Computed values

At the r2SCAN+rVV10 level, MnZn5Sn5SiSb3As9 (P1, triclinic) (remark: the magnetic order is undecided) shows a largest local moment of 4.15 Bohr magnetons, a saturation magnetic polarisation J_s of 0.09 T and a min(E_non-FM) − E_FM of -8 meV per magnetic atom.